Calculated properties

| compound | space group | system | functional | remark | result |
|---|---|---|---|---|---|
| TaNi<sub>6</sub>Ga | P4/mmm, tetragonal | W<sub>Ta</sub>, 1 in every 4 substituted | GGA-PBEsol | doubtful: the average over energy may be far from the value at the Fermi level itself, and can even change the other way | density of states within about 0.4 eV of the Fermi energy 0.448 states/eV per atom |
| Nb3AlC2N2 | P3m1 | neutral C vacancy (site 1 of 2), 32-atom cell | HSE | - | density of states within about 0.4 eV of the Fermi energy 0.300 states/eV per atom |
| Hf<sub>2</sub>Fe<sub>3</sub>Sn | P6<sub>3</sub>/mmc, hexagonal | V<sub>Sn</sub><sup>×</sup>, 36-atom supercell | MS-PBEl | - | density of states within about 0.4 eV of the Fermi energy 0.647 states/eV per atom; spin polarization near E<sub>F</sub> -21.28 %; cell spin magnetic moment 27.05 μB; maximum local spin moment 2.154 μB |
| Mg<sub>3</sub>Y<sub>3</sub>PtSi<sub>2</sub> | P-62m, hexagonal | - | OFR2 | - | density of states within about 0.4 eV of the Fermi energy 0.383 states/eV per atom |
| ScRh<sub>2</sub>Si<sub>2</sub> | I4/mmm, tetragonal | - | AM05 | - | density of states within about 0.4 eV of the Fermi energy 0.444 states/eV per atom |
| TiNb<sub>2</sub> | I4/mmm, tetragonal | Zr<sub>Ti</sub>, 1 in every 9 substituted | BEEF-vdW | - | density of states within about 0.4 eV of the Fermi energy 1.619 states/eV per atom |
| 1T-niobium diselenide | - | Zr<sub>Nb</sub>, 11.1% Zr substitution | HSE | - | density of states within about 0.4 eV of the Fermi energy 0.447 states/eV per atom |
| YSc<sub>2</sub>RhAl<sub>3</sub>Si<sub>2</sub> | Amm2, orthorhombic | - | HISS | - | density of states within about 0.4 eV of the Fermi energy 0.236 states/eV per atom |
| BaPtGa | P2<sub>1</sub>3, cubic | Ba<sub>i</sub><sup>×</sup>, 24-atom supercell | optB88-vdW | - | density of states within about 0.4 eV of the Fermi energy 0.511 states/eV per atom |
| Sr<sub>2</sub>Ni<sub>4</sub>SnSb<sub>3</sub> | P-4m2, tetragonal | V<sub>Ni</sub><sup>×</sup> (site 2 of 3), 30-atom supercell | GGA-PBEsol | - | density of states within about 0.4 eV of the Fermi energy 0.580 states/eV per atom |
| Sc3CAs | Cmcm | La substituting for Sc (14-fold site), 8.33% La | GGA-PBEsol | - | density of states within about 0.4 eV of the Fermi energy 0.786 states/eV per atom |
| AuAg<sub>2</sub> | I4/mmm, tetragonal | Pt<sub>Ag</sub>, 1 in every 18 substituted | GGA-PBEsol | doubtful | density of states within about 0.4 eV of the Fermi energy 0.238 states/eV per atom |
| Pd14ZnAs | Amm2 | neutral Zn-on-Pd antisite (site 2 of 7), 32-atom cell | r2SCAN+rVV10 | - | density of states within about 0.4 eV of the Fermi energy 0.955 states/eV per atom |
| CoCu<sub>3</sub>Al<sub>6</sub> | P3m1, trigonal | Hg<sub>Al</sub> (site 6 of 6), 1 in every 18 substituted | HSE | - | density of states within about 0.4 eV of the Fermi energy 0.162 states/eV per atom |
| W<sub>2</sub>FeB<sub>2</sub> | P4/mbm, tetragonal | Ni<sub>Fe</sub>, 1 in every 6 substituted | MS-PBEl | - | density of states within about 0.4 eV of the Fermi energy 0.409 states/eV per atom; spin polarization near E<sub>F</sub> -10.54 %; cell spin magnetic moment 9.554 μB; maximum local spin moment 1.782 μB |
| MoN | P31c | Zn substituting for Mo (site 1 of 2), 1 in 24 | GGA-PBEsol | - | density of states within about 0.4 eV of the Fermi energy 0.416 states/eV per atom |
| tantalum disilicide (TaSi<sub>2</sub>) | P3<sub>1</sub>12, trigonal | Pd<sub>Ta</sub>, 1 in every 9 substituted | r2SCAN+rVV10 | - | density of states within about 0.4 eV of the Fermi energy 0.282 states/eV per atom |
| L12 VIr<sub>3</sub> | - | Nb<sub>V</sub>, 1 in every 8 substituted | OFR2 | - | density of states within about 0.4 eV of the Fermi energy 0.598 states/eV per atom |
| TaNb<sub>4</sub>TiC<sub>3</sub> | Cm, monoclinic | - | GGA-PBEsol | - | density of states within about 0.4 eV of the Fermi energy 0.414 states/eV per atom |
| TiMoGe<sub>4</sub> | C2/m, monoclinic | Sc<sub>Ti</sub>, 1 in every 6 substituted | optB88-vdW | - | density of states within about 0.4 eV of the Fermi energy 0.419 states/eV per atom |
| TaCo | P6<sub>3</sub>/mmc, hexagonal | - | r2SCAN+rVV10 | - | density of states within about 0.4 eV of the Fermi energy 1.094 states/eV per atom |
| Sr<sub>5</sub>Pd<sub>2</sub>Ag | Fmmm, orthorhombic | N<sub>i</sub><sup>×</sup>, 32-atom supercell | r²SCAN | - | density of states within about 0.4 eV of the Fermi energy 0.533 states/eV per atom |
| CaTl<sub>3</sub> | Pm-3m, cubic | - | HSE12s | - | density of states within about 0.4 eV of the Fermi energy 0.458 states/eV per atom |
| PbCdSn2Te4 | Imma | - | TM | doubtful | density of states within about 0.4 eV of the Fermi energy 0.167 states/eV per atom |